DFT results

We ran TASK on CoRh3Sb4S4 (R3, #146) (lattice fixed to that of CoRh3As4S4) and found that its direction-averaged hole mass mh (harmonic mean) is 0.365 mₑ. We ran r²SCAN on Co3Pd4Ni (Pmm2, #25) and found that its computed bandgap is 0.0 eV.